Simulation summary

r2SCAN+rVV10 gives CsAgCmSe3 (Cmcm) a net moment of 6.01 μB per formula unit, a magnetisation of 0.39 T and a spin polarisation at Fermi level of 92 %.

r2SCAN+rVV10 gives FrCmSe4 (P4/nbm) a net moment of 0.00 μB per formula unit.